Calculated properties

H interstitial near the amorphous HfO2/amorphous InGaZnO4 interface, d = 1.9 Å from interface 1 into a-InGaZnO4, bonding: 1 O (q = +1), 1 O (q = -1) by HSE06 hybrid DFT (remark: one site in one model; one charge is only metastable; the H stays a proton, with its electrons on the stack's own atoms; a charge may be bound only by the small cell; its depth differs with its charge; this method missed its lab check) => thermodynamic transition level ε(+1/0) relative to the valence band maximum of amorphous InGaZnO4 3.72 eV, Ec − E(+1/0), amorphous InGaZnO4 -1.09 eV, thermodynamic transition level ε(+1/0) relative to the valence band maximum of amorphous HfO2 3.46 eV, Ec − E(+1/0), amorphous HfO2 2.09 eV
V_O defect in the interface region of a-Al2O3 on a-InGaZnO4, within a-Al2O3, 1.4 Å beyond interface 2, first shell of 3 Al by r2SCAN meta-GGA (remark: one site in one model; one charge is only metastable; the same calculation in HSE06 missed its lab check) => thermodynamic transition level ε(+1/0) relative to the valence band maximum of amorphous InGaZnO4 1.73 eV
Ga vacancy with 2 added H near the amorphous SiO2/amorphous InGaZnO4 interface, at a depth of 2.6 Å in amorphous InGaZnO4 from interface 1 by HSE06 hybrid DFT (remark: one site in one model; includes a wider rearrangement of the stack; this method missed its lab check) => thermodynamic transition level ε(+1/-1) relative to the valence band maximum of amorphous InGaZnO4 1.32 eV